DFT results

The (Se(S)–Ti(Mo)) defect complex in 2H-MoS2 (2H polytype, at the measured lattice, charge -2, atom: Mo with 5 S at 2.39 to 2.40 Å and 1 Se at 2.52 Å, 2.5 Å from the defect) was studied in HSE06 ΔSCF on r2SCAN geometries (remark: such values missed their lab check, which had only other elements), where its Mo 3d BE shift vs. pristine crystal equals -1.09 eV.